1. rhombohedral V₂Nb₃CN₄ (No. 166): PET-OMat-S (machine-learned potential) Voigt–Reuss–Hill shear modulus 94.96 GPa, isotropic Young's modulus in the Voigt–Reuss–Hill (VRH) scheme 255.5 GPa, C11 398.8 GPa, C12 176.6 GPa, C13 235.6 GPa, C33 386.5 GPa